When the aqueous conversion of [As(OH)2(H2O)]⁺ (trigonal pyramidal, singlet) to [As(OH)2(H2O)2]⁺ (seesaw, singlet) (balanced by liquid water) is calculated with ωB97M-V/SMD//B3LYP-D4 with no outer waters (remark: not checked against measurements), the ΔG⦵ at 25 °C is 5.7 kJ mol⁻¹.
We ran LC-ωPBE-D3(BJ)/SMD//B3LYP-D4 with no outer waters on the aqueous conversion of [Cu(C2O4)(H2O)4] (octahedral, doublet, ligand bound by 2 carboxyl O) to [Cu(C2O4)(H2O)2] (square planar, doublet, ligand bound by 2 carboxyl O) (balanced by liquid water; ligand, in any protonation state: oxalate) (remark: not checked against measurements) and found that its ΔG⦵ at 25 °C is -5.3 kJ mol⁻¹.
We ran ωB97M-V/SMD//B3LYP-D4 with no outer waters on the aqueous conversion of [Ag(NH2OH)(H2O)3]⁺ (roughly seesaw, singlet, ligand bound by 1 amine N, protonated at O on N) to [Ag(NH2OH)(H2O)]⁺ (linear, singlet, ligand bound by 1 amine N, protonated at O on N) (balanced by liquid water; ligand, in any protonation state: hydroxylamine) (remark: not checked against measurements) and found that its ΔG⦵ at 25 °C is -3.3 kJ mol⁻¹.
When the aqueous conversion of [Ce(C5H7O2)(H2O)7]²⁺ (tricapped trigonal prismatic, doublet, ligand bound by 2 carbonyl O) to [Ce(C5H7O2)(H2O)8]²⁺ (bicapped square antiprismatic, doublet, ligand bound by 2 carbonyl O) (balanced by liquid water; ligand, in any protonation state: acetylacetonate) is calculated with r2SCAN-D4/SMD//B3LYP-D4 with no outer waters (remark: not checked against measurements; Ce's f orbital was held fixed, which can move it by several kJ/mol), the ΔG⦵ at 25 °C is 27.5 kJ mol⁻¹.